DFT results

| compound | space group | case | theory | remark | result |
|---|---|---|---|---|---|
| Ti$_{3}$MoCu$_{2}$ | P$\bar{3}$m1, No. 164 | - | EAM (force field) | without LO-TO splitting | top optical phonon 273 cm⁻¹ |
| AuCrSe2 | R3m | - | HSE06 | - | net moment 0.75 μB per atom |
| Ba$_{2}$SrPbS$_{4}$ | P2/m, No. 10 | - | RS-DDH+SOC | - | theoretical smallest direct gap 3.154 eV |
| Co$_{3}$NiMn$_{4}$ | Im$\bar{3}$m, No. 229 | - | mBEEF | doubtful: it includes the strain energy of another functional's geometry | energy of formation -0.19 eV per atom |
| CsLaO$_{2}$ | P6$_{3}$/mmc, No. 194 | - | RS-DDH | - | theoretical band gap 4.91 eV |
| MoZn$_{2}$Al | P4/mmm, No. 123 | applied [100]–[001] shear of +4.5% | GGA-PBEsol | without LO-TO splitting | top optical phonon 343 cm⁻¹ |
| SrPdCd$_{4}$ | P$\bar{6}$m2, No. 187 | - | vdW-DF-cx | - | energy of formation -0.35 eV per atom |
| Cs$_{2}$TiIBr$_{4}$Cl | I4mm, No. 107 | - | MS1 | - | hole mass (harmonic mean over directions) 1.070 m_e |